Calculated properties

compound & case & theory & remark & substitution energy [eV] \\
\hline
auricupride (AuCu$_{3}$) & Sc incorporated on the Au sublattice (Sc$_{Au}$), 1/8 substitution & r²SCAN & doubtful & -0.28 \\